* monoclinic ZrO₂, substitutional Ga on the Zr site paired with substitutional Al on the Zr site, charge -1, spin 1/2, about C1 symmetry, nucleus: Zr with 7 O at 2.05 to 2.28 Å, 3.44 Å from the atom with the most spin: DD-PBE0 on HSE06 geometries (remark: this charge is never the stable one; the isotropic part lacks core polarization) ⁹¹Zr anisotropic hyperfine coupling constant b (A∥ = a + 2b) -0.27 MHz